First-principles data

Calculations on an O atom (bonded to 3 In and 1 Zn; 2.91 Å from the defect) at interstitial H (charge +1; as a hydroxyl; nearest metals Zn at 2.3 Å, Zn at 2.6 Å, Zn at 2.7 Å, In at 2.8 Å and In at 2.8 Å) in a-In–Ga–Zn–O with cation ratio In:Ga:Zn = 4:2:3 with HSE06 on r2SCAN geometries (remark: such values missed their lab check; a learned potential made the glass) yield a C_Q(¹⁷O) of 1.80 MHz.
Calculations on the reaction Mo(NH3)Br4* → Mo(HBr)(NH2)Br3* on Mo/N-terminated β-Mo2N(001) with harmonic transition-state theory on RPBE//rev-vdW-DF2 yield a log10 k_fwd (s⁻¹) at 200 °C of -1.6, a log10 k_fwd (s⁻¹) at 300 °C of 0.8, a log10 k_fwd (s⁻¹) at 400 °C of 2.4 and a decadic logarithm of the backward rate coefficient in s⁻¹ at 300 °C of 10.3.
With r2SCAN meta-GGA, we obtain for Na interstitial in a-MgAl2O4 (total charge +1, sample mean over the set of cells) (remark: a learned potential made the glass) a Na Bader charge, initial configuration of migration of 0.88 e, a total magnetic moment in the initial state of migration of 0 μB, a d_min(Na–X), X = any atom, migration initial state of 2.25 Å and a strain energy of the glass in the initial state of migration of 0.64 eV.
Calculations on the gas-phase dissociation PMe → P + CH3 with CCSD(T)//ωB97X-D3(BJ) (remark: not checked against measurements) yield a dissociation energy at 0 K of 2.61 eV.
Calculations on one CH4 molecule on a defect-free, unsupported hexagonal SiO2 bilayer membrane (at the transition state for permeation) with r2SCAN+rVV10 yield a harmonic wavenumber ν̃ of the highest-frequency guest mode (rigid membrane) of 3417 cm-1, a 2nd highest harmonic normal-mode frequency of the guest with all host atoms fixed of 3323 cm-1, a wavenumber of the guest's 3rd highest vibration in the harmonic approximation (sheet immobilized) of 3291 cm-1, an adsorbate harmonic frequency with the sheet frozen (4th highest mode) of 3109 cm-1, an adsorbate harmonic frequency with the sheet frozen (5th highest mode) of 1604 cm-1 and an adsorbate harmonic frequency with the sheet frozen (6th highest mode) of 1574 cm-1.
With DFT-LDA, we obtain for Hf0.5Zr0.5O2:Sr (3.12 cat%) in the monoclinic P21/c phase with compensating V_O on 1.56% of sites (in-plane lattice fixed to the polar phase's (001) plane at -3% biaxial strain, most stable orientation of this phase, one Zr16Hf15SrO63 special quasirandom structure) (remark: not checked against measurements) a calculated energy gap (counting any defect levels) of 3.71 eV.
Calculations on an unsupported 12-cation-layer (001) slab cleaved from ferroelectric o-Hf0.5Zr0.5O2 (Pca21) (1 O²⁻ per 53 Å² in excess on the positive surface with an equal deficit on the negative surface, 1×2 cell, Hf and Zr occupying alternate planes, polar along c) with r2SCAN+rVV10 (remark: not checked against measurements) yield an average Bader charge per cation in cation layer 7 from the P+ surface of 2.67 e, an average Bader charge per cation in cation layer 8 from the P+ surface of 2.67 e, an average Bader charge per cation in cation layer 9 from the P+ surface of 2.67 e, an average Bader charge per cation in cation layer 10 from the P+ surface of 2.67 e, an average Bader charge per cation in cation layer 11 from the P+ surface of 2.65 e and an average Bader charge per cation in cation layer 12 from the P+ surface of 2.57 e.
Calculations on the Sc-for-Al and O-for-N co-substitution pair at the (10-10) 180° domain wall of wurtzite-structure AlN (zigzag IDB*, defect charge +1 e, positions (0.333, 0.667, 0) and (-0.333, 0.333, 0) in fractions of the non-polar parent unit cell, 1 defect/93 Å² of domain wall, wall constrained to stay flat while moving) with PBEsol on r2SCAN+rVV10 geometries (remark: not checked against measurements) yield an energy barrier for moving the defect-free domain wall over the same wall area of 2.868 eV.